formula & symmetry & system & functional & remark & ΔE relative to the Amm2 configuration [meV atom⁻¹] \\
\hline
Zr3TiN2 & Pm & - & WC & doubtful: it includes the strain energy of another functional's geometry & -0.025 \\
Al4AsP3 & #25 & - & GFN1-xTB (tight binding) & - & -2.116 \\
BaSrZr2O6 & P4/mmm & - & LDA & doubtful: it includes the strain energy of another functional's geometry & 2.753 \\
HfO8Zr3 & #111 & - & PBEsol & doubtful: it includes the strain energy of another functional's geometry & 0.263 \\
In3GaP4 & P-43m & - & revPBE+D3(BJ) & - & -8.058 \\
InN2Sc & #65 & - & r²SCAN & - & 5.988 \\
BaSrTi2O6 & P4/mmm & - & r2SCANh & doubtful: it includes the strain energy of another functional's geometry & 8.693 \\
Cd2MgSe4Zn & #6 & - & PBEsol & - & 4.668 \\
Al2As5B2In4Sb3 & #6 & - & SCAN & doubtful: it includes the strain energy of another functional's geometry & 10.76 \\
KLaO6Ti2 & #123 & - & PBE0 & doubtful: it includes the strain energy of another functional's geometry & 25.05 \\
MoO5W & #12 & C2/m order with 86% unlike pairs & PBE & doubtful: it includes the strain energy of another functional's geometry & 5.598 \\